With r2SCAN meta-GGA, we obtain for rhombohedral Ca3PoO6 (R-3) a magnetic moment of 0.00 μB per atom.
With r2SCAN meta-GGA, we obtain for monoclinic Mn3Ga7 (C2/m) a magnetic moment of 0.31 μB per atom.
Calculations on tetragonal CrNbMo2O10 (P4/n) with r2SCAN+U yield a magnetic moment of 0.00 μB per atom.
Calculations on TiRu4AlGe2 (I4/mmm) with r2SCAN meta-GGA yield a magnetic moment of 0.00 μB per atom.
With r2SCAN+rVV10, we obtain for rhombohedral Rb3Li2CuSb2 (R-3m) a magnetic moment of 0.00 μB per atom.
Calculations on Mn5C2 (C2/c) with r2SCAN meta-GGA yield a magnetic moment of 0.18 μB per atom.
With HSE06 hybrid DFT, we obtain for triclinic BaBi6O4(PO4)4 (P-1) a magnetic moment of 0.00 μB per atom.
With r2SCAN+rVV10, we obtain for hexagonal Na4Mg2Sn6B9N9Se10S6 (P-6m2) a magnetic moment of 0.00 μB per atom.
With r2SCAN+U, we obtain for tetragonal Ba4Mo3O10 (I4/mmm) a magnetic moment of 0.00 μB per atom.
With r2SCAN+U, we obtain for monoclinic MnV2O6 (C2/c) a magnetic moment of 0.56 μB per atom.
With r2SCAN+U+rVV10, we obtain for Cu2Si2O5 (P21/c) a magnetic moment of 0.00 μB per atom.
Calculations on trigonal Nb4PS9 (P3m1) with r2SCAN+rVV10 yield a magnetic moment of 0.00 μB per atom.
With r2SCAN meta-GGA, we obtain for hexagonal LaI (P-6m2) a magnetic moment of 0.00 μB per atom.
Calculations on tetragonal PuOTe (P4/nmm) with r2SCAN meta-GGA yield a magnetic moment of 0.00 μB per atom.
With r2SCAN+U+rVV10, we obtain for monoclinic Ni2V4MoO15 (C2/m) (remark: the magnetic order is undecided) a magnetic moment of 0.00 μB per atom.
Calculations on hexagonal LaMgPd (P-62m) with r2SCAN+rVV10 yield a magnetic moment of 0.00 μB per atom.
Calculations on triclinic Co5Ir2Pd8 (P-1) with r2SCAN meta-GGA yield a magnetic moment of 0.98 μB per atom.
Calculations on tetragonal Zn4PS2Br (I-4) with HSE06 hybrid DFT yield a magnetic moment of 0.00 μB per atom.
With r2SCAN+rVV10, we obtain for GaAlS3 (Pnma) a magnetic moment of 0.00 μB per atom.
With r2SCAN meta-GGA, we obtain for orthorhombic MoO2 (Pnma) a magnetic moment of 0.00 μB per atom.
Calculations on orthorhombic LiZnN (Pnma) with r2SCAN meta-GGA yield a magnetic moment of 0.00 μB per atom.
Calculations on monoclinic Co9Ga8Sb2 (C2/m) with r2SCAN meta-GGA yield a magnetic moment of 0.00 μB per atom.
With r2SCAN+rVV10, we obtain for tetragonal Y5SiTe4 (I4/m) a magnetic moment of 0.00 μB per atom.
With r2SCAN meta-GGA, we obtain for monoclinic GdAg18Rh5F36 (C2/m) (remark: the magnetic order is undecided) a magnetic moment of 0.12 μB per atom.
Calculations on triclinic Fe7MoP8Se8 (P1) with r2SCAN meta-GGA (remark: the magnetic order is undecided) yield a magnetic moment of 0.08 μB per atom.
Calculations on rhombohedral Na3CuNb2Sb2O12 (R-3) with r2SCAN meta-GGA yield a magnetic moment of 0.00 μB per atom.
Calculations on trigonal LiTa2S6 (P-31m) with r2SCAN+D4 yield a magnetic moment of 0.00 μB per atom.
Calculations on BaGa2Te4 (I422) with r2SCAN+rVV10 yield a magnetic moment of 0.00 μB per atom.
With HSE06+D3, we obtain for rhombohedral Pt2BP7F24 (R3m) a magnetic moment of 0.00 μB per atom.
Calculations on tetragonal HoOCl (P4/nmm) with r2SCAN+rVV10 (remark: 4f moments left out) yield a magnetic moment of 0.00 μB per atom.
With r2SCAN meta-GGA, we obtain for MnCu3 (Pm-3m) a magnetic moment of 0.00 μB per atom.
Calculations on cubic NiZn4 (Im-3m) with r2SCAN meta-GGA yield a magnetic moment of 0.00 μB per atom.